With LDA, we obtain for the (10-11) facet of LaCu2P2 (space group P-3m1, #164) (d_slab = 12.1 Å) a DOS within ~0.2 eV of E_F of 0.655 states/eV per atom.
With r²SCAN+SOC, we obtain for the (001) facet of Ba2InTe4 (space group P21/m, #11) (d_slab = 9.3 Å) a DOS within ~0.2 eV of E_F of 0.074 states/eV per atom.
Calculations on the (10-11) facet of body-centered cubic vanadium (d_slab = 10.2 Å) with TM yield a DOS within ~0.2 eV of E_F of 1.617 states/eV per atom.
With PBEsol, we obtain for the (11-20) facet of Au3Ag3In2 (space group P3m1, #156) (d_slab = 4.4 Å) (remark: doubtful) a DOS within ~0.2 eV of E_F of 0.421 states/eV per atom.
Calculations on the (110) facet of ScAg2Zn (space group P4mm, #99) (d_slab = 11.7 Å) with r²SCAN+D3(BJ) yield a DOS within ~0.2 eV of E_F of 0.543 states/eV per atom.
With SCAN+rVV10, we obtain for the (010) facet of Y2PdAuAl4 (space group Amm2, #38) (d_slab = 6.5 Å) a DOS within ~0.2 eV of E_F of 0.655 states/eV per atom.
With r2SCAN, we obtain for the (100) facet of Ag2Te2Se (space group C2/m, #12) (d_slab = 13.8 Å) a DOS within ~0.2 eV of E_F of 0.412 states/eV per atom.
Calculations on the (110) facet of Ti5NiGa4 (space group P4/mmm, #123) (d_slab = 3.9 Å) with r2SCAN (remark: doubtful) yield a DOS within ~0.2 eV of E_F of 0.501 states/eV per atom.